Calculated properties

Calculations on tetragonal Ca1 Co2 Si2 (space group I4/mmm, tetragonal) with DFT (r2SCAN) yield a shear modulus of 90 GPa and a Young's modulus of 217 GPa.
With r2SCAN+rVV10, we obtain for tetragonal Cd1 Sn1 Te4 Tl2 (space group I4̄2m, tetragonal) a shear modulus of 14.8 GPa and a Young's modulus of 37.6 GPa.
With DFT (r2SCAN), we obtain for orthorhombic Ag1 Cs1 Np1 S3 (space group Cmcm, orthorhombic) a shear modulus of 21 GPa and a Young's modulus of 52 GPa.
Calculations on rhombohedral B2 H3 Ti2 (space group R3̄m, rhombohedral) with DFT (r2SCAN) yield a shear modulus of 155 GPa and a Young's modulus of 375 GPa.
Calculations on cubic Ni1 Pd1 Sn1 Y1 (space group F4̄3m, cubic) with DFT (r2SCAN) yield a shear modulus of 11 GPa and a Young's modulus of 32 GPa.
Calculations on trigonal As3 Cs5 K4 (space group P3̄m1, trigonal) with r2SCAN+rVV10 yield a shear modulus of 8 GPa and a Young's modulus of 22 GPa.
With DFT (r2SCAN), we obtain for ScOsPdAl (space group F-43m) a shear modulus of 83 GPa and a Young's modulus of 215 GPa.
Calculations on EuRuIrAs2 (space group P4/nmm) with DFT (r2SCAN) yield a shear modulus of 30 GPa and a Young's modulus of 82 GPa.
Calculations on tetragonal Eu1 Mg3 N4 Si1 (space group I4₁/a, tetragonal) with DFT (r2SCAN) yield a shear modulus of 78 GPa and a Young's modulus of 195 GPa.
Calculations on tetragonal Nb4 Ru1 (space group I4/m, tetragonal) with DFT (PBE) yield a shear modulus of 67 GPa and a Young's modulus of 181 GPa.
With DFT (r2SCAN), we obtain for rhombohedral Cl8 Li4 Ti3 (space group R3m, rhombohedral) (without spin polarization) a shear modulus of 27 GPa and a Young's modulus of 66 GPa.
Calculations on Rb4BaU3O12 (space group R-3m) with r2SCAN+rVV10 yield a shear modulus of 39 GPa and a Young's modulus of 102 GPa.